Computed values

| Crystal | Symmetry | Case | Method | Remark | Result |
|---|---|---|---|---|---|
| PtGe2 | Fm-3m, cubic | - | DFT-PBEsol | - | formation enthalpy -0.36 eV per atom |
| RbNaS | P4/nmm, tetragonal | [001] axis strained uniaxially by -0.5% | PET-MAD-S 1.6 (machine-learned potential) | - | Tr(κL)/3 at room temperature 1.883 W/mK; κL (⊥ c, 300 K) 2.094 W/mK; κL,c(300 K) 1.459 W/mK; average lattice thermal conductivity of the isotopically pure crystal at room temperature 1.888 W/mK |
| Pd2Tl3 | P-3m1, trigonal | - | TM | - | volume per atom 21.6 Å³/atom |
| Fr2WOCl5 | I4mm, tetragonal | - | DFT-r2SCAN | - | lowest q = 0 optical phonon frequency ν_opt (minus sign if imaginary) 26.31 1/cm |
| CsInBr3 | Imm2, orthorhombic | (001) plane strained biaxially by -4.5%, remaining dimensions unchanged | r2SCANh | - | theoretical lowest direct bandgap 3.607 eV |
| La2SH4 | R-3m, rhombohedral | lattice parameters set to Ac2SH4 values | DFT-HSE06 | - | theoretical bandgap energy 2.82 eV |
| Ba2AlO3Cl | P4/nmm, tetragonal | - | AM05 | - | harmonic mean of the directional hole effective masses 1.495 m_e |
| Ca3BSbO3 | P6_3/mmc, hexagonal | - | PET-OMat-S (machine-learned potential) | - | lowest q = 0 optical phonon frequency ν_opt (minus sign if imaginary) 50.90 1/cm |
| MoN2 | P63/mmc | at 2.5 GPa | DFT-HSE06 | - | theoretical lowest direct bandgap 1.629 eV |
| HfV2C2 | Immm | - | MS-B86bl | - | electronic DOS in a window of about ±0.4 eV centered on the Fermi energy 0.370 states/eV per atom |
| C49 TiSi2 | Cmcm | +4.5% uniaxial strain along [001] | DFT-PBEsol | - | electronic DOS in a window of about ±0.2 eV centered on the Fermi energy 0.278 states/eV per atom; E_strained − E_unstrained 22.18 meV per atom; uniaxial tensile stress (negative in compression) 11.15 GPa |
| Li2LaYSe4 | P2/m, monoclinic | - | DD-PBE0 | - | theoretical lowest direct bandgap 2.623 eV |
| TaCu2 | I4/mmm, tetragonal | - | DFT-r2SCAN | - | D_calc 12.46 g cm⁻³; mean nearest-neighbour distance 2.568 Å; cell length a 2.773 Å; unit-cell edge length c 10.68 Å; mean distance between the tantalum site and the 12 closest atoms 2.747 Å |
| BaMgB2O5 | C2 | - | HSE12s | - | volume per atom 13.1 Å³/atom |
| MgYLa2O | P4/mmm | - | HSEsol | - | theoretical bandgap energy 0.00 eV |
| ZrSn6 | Fm-3m, cubic | lattice parameters set to ZrIn6 values | DFT-r2SCAN | doubtful: the k-mesh, or the interpolation on it, may be too coarse | electronic DOS in a window of about ±0.2 eV centered on the Fermi energy 0.624 states/eV per atom |